compound & symmetry & system & method & remark & result & observed \\
\hline
α-quartz SiO$_2$ & - & native O interstitial, net spin 0 μB at charge 0 and 1 μB at charge -1 & DD-r2SCAN & - & transition level ε(0/1-) measured from the VBM 5.82 eV; transition level ε(0/1-) measured down from the CBM 4.76 eV & - \\
3C-SiC & - & B substituting for C, in its lowest form at each charge & r2SCAN & the spin is unsure; one charge would lose its carrier to a band; not checked against measurements & transition level ε(1+/0) measured from the VBM -0.02 eV; pressure derivative of the (+1/0) level position above the valence-band maximum 1 meV/GPa; pressure coefficient of the (+1/0) transition level relative to the conduction band, as depth below the CBM -4 meV/GPa & - \\
Li adsorbed on free-standing single-layer 2H-MoS$_2$ & - & - & r2SCAN+rVV10 & depends on the cell's size; a carrier spreads over the cell; such values missed their lab check & transition level ε(1+/0) measured from the VBM 1.36 eV; transition level ε(1+/0) measured down from the CBM 0.40 eV; CTL (+1/0) w.r.t. vacuum -4.80 eV & - \\
W substitutional at the Zr site of freestanding single-layer 1T-ZrSe$_2$ & - & - & HSE06 & such values missed their lab check & transition level ε(0/1-) measured from the VBM 0.67 eV; transition level ε(0/1-) measured down from the CBM 0.53 eV; CTL (0/-1) w.r.t. vacuum -5.50 eV & - \\
HfSiO4 & I41/amd & vacancy of O, net spin 1 μB at charge +1 and 0 μB at charge 0 & r2SCAN & one charge is never the lowest (negative U); this method missed its lab check & transition level ε(1+/0) measured from the VBM 2.27 eV; transition level ε(1+/0) measured down from the CBM 3.73 eV & - \\
tellurantimony (Sb$_2$Te$_3$) & - & Ti interstitial & HSE06 & an unsure finite-size correction; a lower state may be missing; spin-orbit coupling matters here, and is left out; less sure for a partly filled d or f shell; a charge may not be stable; this method missed its lab check & transition level ε(3+/2+) measured from the VBM 0.14 eV; transition level ε(3+/2+) measured down from the CBM 0.30 eV & - \\
N_S substitution with a neighbouring V_S on the far side of free-standing 1L 2H-WS$_2$ & - & - & rev-vdW-DF2 & such values missed their lab check & transition level ε(1+/0) measured from the VBM 0.58 eV; transition level ε(1+/0) measured down from the CBM 1.29 eV; CTL (+1/0) w.r.t. vacuum -5.35 eV; transition level ε(0/1-) measured from the VBM 1.30 eV; transition level ε(0/1-) measured down from the CBM 0.56 eV; CTL (0/-1) w.r.t. vacuum -4.63 eV & - \\
interstitial oxygen in amorphous gallium zinc oxide (Ga:Zn = 5:1) & - & at a site where it rests at charge 0 as a peroxide ion, with O bonded to Ga at 1.87 Å, and O bonded to Ga at 1.87 Å, Ga at 2.11 Å & r2SCAN & a learned potential made the glass; not checked against measurements, and a related check on crystals missed; one site in one model; includes a lasting rearrangement of the glass & transition level ε(0/2-) measured from the VBM 0.65 eV & - \\
wurtzite AlN & - & C substituting for N paired with Ti substituting for Al, in its lowest form at each charge & HSE06 & not checked against measurements & transition level ε(1+/0) measured from the VBM 0.67 eV; pressure derivative of the (+1/0) level position above the valence-band maximum 0 meV/GPa; pressure coefficient of the (+1/0) transition level relative to the conduction band, as depth below the CBM 44 meV/GPa & - \\
interstitial Ru in amorphous Si$_3$N$_4$ & - & mean over cells' lowest sites & r2SCAN & not checked against measurements; a learned potential made the glass; the guest binds to a flaw of the glass in some cells; charge or spin leaves the guest in some cells; inside a band & transition level ε(4+/3+) measured from the VBM -0.90 eV & - \\
bixbyite Dy$_2$O$_3$ & - & Mg substituting for Dy, on the 8a site with 6 O neighbours at a mean 2.28 Å & HSE06 & a charge may not be stable; the host's gap may be too narrow; not checked against measurements; 4f levels left out & transition level ε(3+/2+) measured from the VBM 0.31 eV; transition level ε(3+/2+) measured down from the CBM 5.16 eV; transition level ε(2+/1+) measured from the VBM 0.40 eV; transition level ε(2+/1+) measured down from the CBM 5.07 eV & - \\
beta-Si3N4 & P63/m & interstitial Au, in its lowest form at each charge & DD-r2SCAN & not checked against measurements & transition level ε(1+/0) measured from the VBM 3.88 eV; pressure derivative of the (+1/0) level position above the valence-band maximum 4 meV/GPa; pressure coefficient of the (+1/0) transition level relative to the conduction band, as depth below the CBM 10 meV/GPa & - \\
HfZrO4 & Cmmm & Y on Hf's site & HSE06 & a lower state may be missing; a charge may not be stable; the carriers may be the host's own; the host's gap may be too narrow; not checked against measurements & transition level ε(1+/0) measured from the VBM 0.31 eV; transition level ε(1+/0) measured down from the CBM 5.01 eV & - \\
cubic GaSb & - & F substituting for Sb & DD-RSH-CAM & an unsure finite-size correction; spin-orbit coupling matters here, and is left out & transition level ε(0/2-) measured from the VBM 0.47 eV; transition level ε(0/2-) measured down from the CBM 0.55 eV & - \\
free-standing single layer of 1T-SnS$_2$ with one adsorbed fluorine atom & - & - & HSE06 & the same atoms are lower as another defect; such values missed their lab check & transition level ε(1+/1-) measured from the VBM 1.42 eV; transition level ε(1+/1-) measured down from the CBM 1.11 eV; CTL (+1/-1) w.r.t. vacuum -6.02 eV & - \\
GeAsSe & Pnna & B substituting for Se & HSE06 & - & transition level ε(1+/0) measured from the VBM 0.39 eV; transition level ε(1+/0) measured down from the CBM 1.91 eV; transition level ε(0/1-) measured from the VBM 1.30 eV; transition level ε(0/1-) measured down from the CBM 1.01 eV & - \\
c-Si & - & substitutional B paired with substitutional In, net spin 0 μB at charge 0 and 1 μB at charge -1 & HISS & the spin is unsure; this method missed its lab check & transition level ε(0/1-) measured from the VBM 0.37 eV; transition level ε(0/1-) measured down from the CBM 1.05 eV & - \\
Cr substitutional at the Hf site of freestanding single-layer 1T-HfS$_2$ & - & - & HSE06 & depends on the cell's size; the defect holds the carrier little better than the perfect sheet does; such values missed their lab check & transition level ε(2+/1+) measured from the VBM -0.53 eV; transition level ε(2+/1+) measured down from the CBM 2.72 eV; CTL (+2/+1) w.r.t. vacuum -7.59 eV & - \\
adatom of Mo on the S face of free-standing Janus 2H-MoSSe monolayer & - & - & r2SCAN+rVV10 with spin–orbit coupling & the same atoms are lower as another defect; such values missed their lab check & transition level ε(1+/0) measured from the VBM 1.04 eV; transition level ε(1+/0) measured down from the CBM 0.55 eV; CTL (+1/0) w.r.t. vacuum -4.77 eV; transition level ε(0/1-) measured from the VBM 1.85 eV; transition level ε(0/1-) measured down from the CBM -0.26 eV; CTL (0/-1) w.r.t. vacuum -3.96 eV & - \\
indium gallium zinc oxide InGaZnO$_4$ & P2/m & F interstitial paired with the F interstitial, with its cations ordered, in its lowest form at each charge & r2SCAN & not checked against measurements & transition level ε(0/2-) measured from the VBM 0.93 eV; pressure derivative of the (0/-2) level position above the valence-band maximum -16 meV/GPa; pressure coefficient of the (0/-2) transition level relative to the conduction band, as depth below the CBM 36 meV/GPa & - \\
BN & F-43m & vacancy of B, in its lowest form at each charge & r2SCAN & not checked against measurements & transition level ε(1-/2-) measured from the VBM 2.35 eV; pressure derivative of the (-1/-2) level position above the valence-band maximum 5 meV/GPa; pressure coefficient of the (-1/-2) transition level relative to the conduction band, as depth below the CBM -2 meV/GPa & - \\
an extra Sn atom in organosilicate glass (SiCOH) with two methyl groups to three Si & - & mean over cells' lowest sites & PBEsol on r2SCAN geometries & not checked against measurements; the glass is a bond-switching model & transition level ε(2+/1+) measured from the VBM 1.87 eV; transition level ε(1+/0) measured from the VBM 2.51 eV & - \\
zinc-blende BP & F-43m & W on B's site & r2SCAN with HSE06 band edges & spin-orbit coupling matters here, and is left out; less sure for a partly filled d or f shell & transition level ε(1+/0) measured from the VBM 0.89 eV; transition level ε(1+/0) measured down from the CBM 1.07 eV; transition level ε(0/1-) measured from the VBM 1.52 eV; transition level ε(0/1-) measured down from the CBM 0.44 eV & - \\
monoclinic ZrO$_2$ & - & Pd substituting for Zr & G₀W₀@r2SCAN + r2SCAN relaxation energies & less sure for a partly filled d or f shell; a charge may not be stable; the host's gap may be too narrow; not converged with the cell's size; not checked against measurements & transition level ε(0/1-) measured from the VBM 2.42 eV; transition level ε(1-/2-) measured from the VBM 2.47 eV & - \\
Mo interstitial inside the layer of free-standing monolayer 2H-MoTe$_2$ & - & - & HSE06 & such values missed their lab check & transition level ε(2+/1+) measured from the VBM -0.28 eV; transition level ε(2+/1+) measured down from the CBM 1.85 eV; CTL (+2/+1) w.r.t. vacuum -5.50 eV; transition level ε(1+/0) measured from the VBM 0.40 eV; transition level ε(1+/0) measured down from the CBM 1.17 eV; CTL (+1/0) w.r.t. vacuum -4.82 eV & - \\
diamond-cubic Ge & Fd$\bar{3}$m & substitutional Se, net spin 1 μB at charge +1 and 0 μB at charge 0 & HISS & this method missed its lab check & transition level ε(1+/0) measured from the VBM 0.82 eV; transition level ε(1+/0) measured down from the CBM 0.24 eV & Ge (Fd-3m): defect level below the conduction band = 0.3 eV (for Se, donor), defect level below the conduction band = 0.28 eV (for Se, 300 K, donor) \\
beta-MoSi$_2$ & P6$_2$22 & F substituting for Si & r2SCAN with HSE06 band edges + a hydrogenic model with r2SCAN's band mass & an unsure finite-size correction; a charge may not be stable; a less sure level; this method missed its lab check & transition level ε(2-/3-) measured from the VBM 0.02 eV; transition level ε(2-/3-) measured down from the CBM 0.52 eV & - \\
wurtzite GaN & P6$_3$mc & O interstitial, net spin 1 μB at charge -1 and 0 μB at charge -2, in a metastable form at charge -2 & HSE06 & one charge is never the lowest (negative U) & transition level ε(1-/2-) measured from the VBM 2.56 eV; transition level ε(1-/2-) measured down from the CBM 0.66 eV & - \\
HfO2 & Pca21 & interstitial P & r2SCAN with HSE06 band edges & a lower state may be missing; an unsure finite-size correction; the host's gap may be too narrow & transition level ε(5+/3+) measured from the VBM 2.33 eV; transition level ε(5+/3+) measured down from the CBM 3.76 eV & - \\
N_O in amorphous In-Ga-Zn-O (In:Ga:Zn = 1:4:1) & - & at an O site originally bonded to Ga at 1.85 Å, Ga at 1.91 Å, Ga at 2.01 Å & r2SCAN & a learned potential made the glass; not checked against measurements, and a related check on crystals missed; one site in one model & transition level ε(1+/1-) measured from the VBM 1.10 eV & - \\
Si$_2$ON$_2$ & Cmc2$_1$ & Se substituting for O & G₀W₀@r2SCAN + r2SCAN relaxation energies & the host's gap may be too narrow; the carriers probably lie mostly on the host's atoms; not converged with the cell's size; not checked against measurements & transition level ε(1+/0) measured from the VBM 1.12 eV & - \\
cubic Sc$_2$O$_3$ & Ia$\bar{3}$ & B substituting for O & G₀W₀@r2SCAN + r2SCAN relaxation energies & the host's gap may be too narrow; not converged with the cell's size; not checked against measurements & transition level ε(0/1-) measured from the VBM 4.46 eV; transition level ε(1-/3-) measured from the VBM 5.61 eV & - \\